compound  space group  functional  largest sphere-integrated spin magnetisation [μ_B]  avg. spin splitting (VBM − 1 eV to VBM) [eV]  average spin splitting within 1 eV above the conduction band minimum [eV]  relative energy of the lowest-lying non-altermagnetic spin structure (lowest altermagnet taken as zero) [meV per magnetic atom]
NaBa3RuO6  R-3c  DFT-r2SCAN  1.59  0.006  0.003  5.0